* Sr6PS4 (Cmcm): r2SCAN+rVV10 Drude plasma frequency 0.19 eV, square root of the mean-square Fermi velocity 1.65 ×10⁵ m/s, lowest free-carrier plasma energy 0.15 eV, maximum plasma energy ħω_p 0.22 eV, current spin polarization 2 %
* Sr(ClO4)2·4H2O (P-1): r2SCAN+rVV10 C24 -3.3 GPa, C25 -4.1 GPa, C26 3.7 GPa, C34 -2.2 GPa, C35 -0.6 GPa, C36 0.9 GPa
* RbK5O3 (C2/m): r2SCAN+rVV10 energy offset between the first and second valence bands 0.00 eV
* Na2ZnU2(C2O4)6·4H2O (P-1): r2SCAN+U C24 3.6 GPa, C25 -1.5 GPa, C26 -6.5 GPa, C34 -0.4 GPa, C35 -3.3 GPa, C36 -7.7 GPa
* Pb2NpCl8 (C2/m): r2SCAN+rVV10 volume 29 Å³ per atom
* BaCeCl6 (C2/m): hybrid DFT (HSE06) calculated smallest direct band-gap energy Eg,dir 3.00 eV, calculated Eg (with SOC) 2.90 eV
* CsYBeF6 (P21/m): DFT (r2SCAN) calculated smallest direct band-gap energy Eg,dir 8.42 eV
* TaNb2W (Fm-3m): DFT (r2SCAN) volume 17 Å³ per atom
* C22H18CdN8O8 (P-1): r2SCAN+rVV10 energy above hull (E_hull) 347 meV per atom, cohesive energy 4.98 eV per atom, density ρ 1.93 g/cm³
* KAgNpBr6 (P-31c): r2SCAN+rVV10 site-resolved magnetic moment (Np) 2.98 μ_B
* C18H12Br2N2Pd (P-1): r2SCAN+rVV10 2p orbital population per N atom (occupied states) 3.5, nitrogen 2p band centre (filled states only, valence band top at zero) -5.37 eV, 1s orbital population per H atom (occupied states) 0.7, hydrogen 1s band centre (filled states only, valence band top at zero) -5.98 eV, 4d orbital population per Pd atom (occupied states) 8.8, palladium 4d band centre (filled states only, valence band top at zero) -1.72 eV
* Mg2Au3Zn (P4/mmm): DFT (r2SCAN) calculated Eg (with SOC) 0.00 eV